{"compound": "NaThAu2Ge2", "space_group": "#164", "method": "PBE", "energy of formation [eV per atom]": -0.51}
{"compound": "Cs4CrS4", "space_group": "P-421c", "method": "PBE", "energy of formation [eV per atom]": -1.01}
{"compound": "NaCu2VSe4", "space_group": "#1", "method": "r²SCAN+rVV10", "energy of formation [eV per atom]": -0.70}
{"compound": "HfTiCr2Ge2", "space_group": "#189", "method": "r²SCAN", "energy of formation [eV per atom]": -0.46}
{"compound": "Cs2CdGeI6", "space_group": "#38", "method": "r²SCAN", "energy of formation [eV per atom]": -1.03}
{"compound": "Ta2H (ditantalum hydride)", "space_group": "#12", "method": "r²SCAN", "energy of formation [eV per atom]": -0.12, "lab value": "Ta2H (phase not stated): formation enthalpy = -32.6 kJ/mol, or -0.113 eV/atom (single crystal, 298 K)"}
{"compound": "AcRu4Sb12", "space_group": "#204", "method": "r²SCAN", "energy of formation [eV per atom]": -0.42}
{"compound": "Tl2CuCrBr6", "space_group": "#225", "method": "r²SCAN+U", "energy of formation [eV per atom]": -0.83}